Task: estimate the PBEsol result for the N interstitial at the (101) twin boundary of MnP-type NiSi (solute coverage 0.99 atoms/nm²) (remark: not checked against measurements; a lower structure may exist).
Answer: segregation energy at the most favourable site relative to the corresponding bulk NiSi site, negative if bound -1.54 eV